crystal & system & theory & remark & result \\
\hline
scission of surface-bound CH$_{3}$C(C)(CH$_{3}$)NH$_{2}$ into surface-bound CH$_{3}$C(C)CH$_{3}$ and NH$_{2}$ on Ir(111) & - & harmonic transition-state theory on r2SCAN+rVV10//rev-vdW-DF2 & the same calculation in rev-vdW-DF2 missed its lab check on barriers & log10(k$_{f}$/s⁻¹) at 200 °C 4.2; log10(k$_{f}$/s⁻¹) at 300 °C 6.0; log10(k$_{f}$/s⁻¹) at 400 °C 7.4; log10 of the reverse reaction rate per site in s⁻¹ at unit coverages and 300 °C 2.3 \\
InGaZnO$_{4}$ (amorphous, quench rate = 3 K/ps) & In atom (neighbours O at 2.08, 2.11, 2.21, 2.25, 2.42 and 2.46 Å; nearest metal Ga at 3.18 Å; 5.35 Å from the defect) at an O vacancy (charge +1; the missing O was bonded to 2 In, 1 Ga and 1 Zn; nearest metals Zn at 1.8 Å, In at 2.0 Å, Ga at 2.1 Å, In at 3.1 Å and Ga at 3.6 Å) & r²SCAN & a learned potential made the glass; it may ionize in a larger cell; this form is never the stable one in HSE06 & local s spin magnetization inside the PAW sphere 0.004 electrons; spin-up minus spin-down p occupancy of the atom's PAW sphere 0.001 electrons; d contribution to the atomic spin moment inside the PAW sphere 0.000 electrons \\